Calculated properties

We ran HSE06-D3(BJ) on r²SCAN+rVV10 geometries on one N2 molecule on free-standing monolayer h-BN with a ten-atom hole (two fused rings) whose 8 rim atoms each carry one H (the relaxed defect's two sides differ, and one is called the upper) (remark: r2SCAN+rVV10 missed its lab check on the few such cases measured) and found that its adsorption energy (in its physisorption well on the upper side on the way in, negative if bound) is -0.113 eV.